Simulation summary

As9S7Y8 in #6 | r²SCAN | incompressibility 84 GPa
ZrGe in Fm-3m | GGA-PBEsol | incompressibility 120 GPa
Mo2O8Te in #2 | r2SCAN+rVV10 | incompressibility 57 GPa
Ge2Se3 in #36 | r2SCAN+rVV10 | incompressibility 27 GPa
CuTe3Y4 in #221 | r2SCAN+rVV10 | incompressibility 67 GPa
Cs4TaIn5P8 in I222 | r2SCAN+rVV10 | incompressibility 29 GPa
AgCu2NbTe4 in #111 | r2SCAN+rVV10 | incompressibility 33 GPa
MgPt5Zn2 in #139 | r²SCAN | incompressibility 199 GPa